compound & case & theory & remark & log K for binding at 25 °C \\
\hline
[Fe(NH2OH)(H2O)5]²⁺ + NH2OH ⇌ [Fe(NH2OH)2(H2O)4]²⁺ + H2O in water & ligand, in any protonation state: hydroxylamine & PBE0-D3(BJ)/SMD//B3LYP-D4 with 12 explicit outer waters & the same calculation in ωB97M-V/SMD missed its lab check; the method's mean absolute error on like measurements is 2.2 log units & -0.4 \\